Simulation summary

* Rh4PtZn2Ga (space group P4/mmm): r2SCAN ρ × λ (worst axis) 10.3 ×10⁻¹⁶ Ω m²
* La2TaRh3As4 (space group P-4m2): r2SCAN N_5d(EF) of La in states/(eV·La atom) 0.26, N_4f(EF) of La in states/(eV·La atom) 0.056, N_5d(EF) of Ta in states/(eV·Ta atom) 1.17, N_4d(EF) of Rh in states/(eV·Rh atom) 0.39, N_4s(EF) of As in states/(eV·As atom) 0.041, N_4p(EF) of As in states/(eV·As atom) 0.14
* Y3O3Se (space group R-3): r2SCAN elastic constant C11 187 GPa, elastic constant C12 84.5 GPa, elastic constant C13 61.5 GPa, elastic constant C33 168 GPa, elastic constant C44 64.6 GPa, elastic constant C14 0.1 GPa
* C6H4ClNO3 (space group P21/c): r2SCAN+rVV10 me* (DOS) 4.4 mₑ, effective density of states in the conduction band at 300 K 2.3e+20 cm⁻³, energy difference between the first and second conduction bands 0.00 eV, hole effective mass 3.7 mₑ, hole DOS mass mdh 4.7 mₑ, effective density of states in the valence band at 300 K 2.6e+20 cm⁻³
* Th2IrAs2 (space group P63/mmc): r2SCAN λ at the reflectance dip 480 nm, reflectance at the local minimum of the reflection spectrum 35 %
* NiTeS2 (space group R-3m): HSE06 calculated E_gap 0.00 eV
* ErNiIn (space group P-62m): r2SCAN indium 5p occupation number per atom 2.4, DOS-weighted average of E − EF over occupied In 5p states -2.58 eV
* LuOsO4 (space group P-1): r2SCAN heat of formation -2.31 eV per atom
* Rb2CuFe(CN)6 (space group I4/mmm): r2SCAN NN C–N separation 1.17 Å, NN Fe–C separation 1.87 Å, NN Cu–N separation 1.96 Å, NN Rb–N separation 3.54 Å
* Sr3In4Ge4 (space group Immm): r2SCAN ε2^inter(3 eV) 17, ε2^inter(5 eV) 4.2
* FeIrSb6 (space group C2/m): r2SCAN+rVV10 N(EF) 0.028 per eV per atom
* AgPdSnSe4 (space group Imma): r2SCAN N_4d(EF) of Ag in states/(eV·Ag atom) 0.060, N_4d(EF) of Pd in states/(eV·Pd atom) 0.67, N_5s(EF) of Sn in states/(eV·Sn atom) 0.051, N_5p(EF) of Sn in states/(eV·Sn atom) 0.048, N_4p(EF) of Se in states/(eV·Se atom) 0.32